α-quartz SiO2 (P3_221), complex of B incorporated on the Si sublattice and Ge incorporated on the Si sublattice, charge state -1 / r²SCAN / Bader atomic charge at a single O site (distance to defect centre: 0.7 Å) -1.38 e / Bader atomic charge at a single O site (distance to defect centre: 2.0 Å) -1.62 e / partial charge q from Bader analysis of one O atom 2.4 Å away from the defect center, the lower in signed value of 2 types there -1.61 e / Bader charge on a single O atom at 2.4 Å from the defect centre, the higher of 2 distinct values there -1.47 e / Bader atomic charge at a single O site (distance to defect centre: 2.6 Å) -1.61 e / Bader atomic charge at a single O site (distance to defect centre: 2.7 Å) -1.47 e